crystal & symmetry & case & theory & remark & result \\
\hline
Sr₂OCl₂ & Cmmm, no. 65 & cell parameters taken from Sr₂OBr₂ & HSE06@PBE & - & calculated Eg^dir 5.153 eV \\
Zr₃S & R3̄c, no. 167 & - & PBE & - & ΔHf -0.78 eV/atom \\
ordered CuTe₀.₅Se₀.₅ & P6̄m2, no. 187 & -2% (0001) biaxial strain & RPBE+D3 & - & cell volume per atom 18.8 Å³ per atom \\
TaSi3C4 & P3m1 & -1.5% uniaxial strain along [11-20] & PBE & - & mean density of states in a window of roughly ±0.4 eV centred on EF 0.159 states/eV per atom; total energy per atom referenced to zero strain 3.094 meV per atom; σ (uniaxial, tension positive) -5.819 GPa \\
VSe & Cmcm, no. 63 & - & HSEsol & - & net magnetic moment μ 0.00 μB/atom \\
ordered PbGe₀.₇₅Sn₀.₂₅ & Pmm2, no. 25 & - & PBEsol & doubtful: it includes the strain energy of another functional's geometry & ΔHf 0.23 eV/atom \\
Sn₂GePb₇ & Imm2, no. 44 & - & PET-OMat-S (machine-learned potential) & - & cell volume per atom 39.9 Å³ per atom \\
Mo₃SnS₈ & P6̄m2, no. 187 & - & rev-vdW-DF2 & - & ΔHf -0.75 eV/atom \\
NbO & Pm3̄m, no. 221 & - & r²SCAN+rVV10 & - & mean density of states in a window of roughly ±0.2 eV centred on EF 0.331 states/eV per atom; GH 161.3 GPa; polycrystalline Young's modulus (Hill) 402.2 GPa; single-crystal elastic constant C11 577.8 GPa; single-crystal elastic constant C12 108.0 GPa; single-crystal elastic constant C44 125.0 GPa \\
K2FeSi2O6 & C2221 & - & PBE+U & - & cell volume per atom 15.6 Å³ per atom \\
WRe₂S₆ & - & ultrathin sheet & HSE06@PBE & - & calculated energy band gap 0.97 eV \\
CsRbSnCl6 & F-43m & - & optB88-vdW & - & incompressibility 17 GPa \\
SrBaTi2O6 & P4/mmm & - & MACE-MPA-0 (machine-learned potential) & - & ΔHf -3.26 eV/atom \\
MgRh₄O₈ & R3m, no. 160 & cell parameters taken from MgCo₄O₈ & PBEsol & - & calculated energy band gap 0.00 eV \\
PbZn₃Se₂Te₂ & R3m, no. 160 & - & PBE & - & ΔHf -0.34 eV/atom \\
Al2GaBAs4 & P-42m & +2.4% biaxial strain in the (001) plane & MACE-MPA-0 (machine-learned potential) & - & total energy per atom referenced to zero strain 7.609 meV per atom; mean in-plane normal stress in the tension-positive convention 2.386 GPa \\